| Compound | Space group | System | Functional | Remark | Result |
|---|---|---|---|---|---|
| O4 Si1 Zr1 | I4<sub>1</sub>/amd, tetragonal | interstitial boron atom (B<sub>i</sub>) | r2SCAN with HSE06 band edges | a lower state may be missing; a charge may not be stable; such peaks were too low in GaN | emission peak if radiative (hole capture at charge -2) 4.09 eV |
| LiNbO3-type LiTaO<sub>3</sub> | - | palladium replacing tantalum (PdTa) | r2SCAN with HSE06 band edges | a charge may not be stable; such peaks were too low in GaN | emission peak if radiative (hole capture at charge -2) 2.23 eV |
| cubic La2O3 | Ia-3 | interstitial Ar | r2SCAN with HSE06 band edges | the carriers may be the host's own; a lower state may be missing; such peaks were too low in GaN | emission peak if radiative (hole capture at charge -1) 3.58 eV |
| Al4Sb3As | P-43m | interstitial Fe, an ordered alloy | r2SCAN+rVV10 with HSE06 band edges | a lower state may be missing; such peaks were too low in GaN | emission peak if radiative (hole capture at charge 0) 0.96 eV |
| Ca1 F2 | Fm-3m, cubic | interstitial silver atom (Ag<sub>i</sub>) | r2SCAN with HSE06 band edges | a lower state may be missing; the guest may have taken a host atom's site; such peaks were too low in GaN | emission peak if radiative (hole capture at charge -1) 5.22 eV |
| α-MoTe<sub>2</sub> | - | interstitial aluminum atom (Al<sub>i</sub>) | r2SCAN+rVV10 with HSE06 band edges | a lower state may be missing; such peaks were too low in GaN | emission peak if radiative (electron capture at charge 0) 0.58 eV |
| ordered Sc<sub>0.125</sub>Al<sub>0.875</sub>N | Cm, monoclinic | bromine replacing nitrogen (BrN), ordered compound, not a random alloy, Wyckoff site 2a, 4 × Al at d<sub>avg</sub> = 1.94 Å | r2SCAN with HSE06 band edges + a polaron self-interaction correction | such peaks were too low in GaN | emission peak if radiative (hole capture at charge +1) 3.86 eV |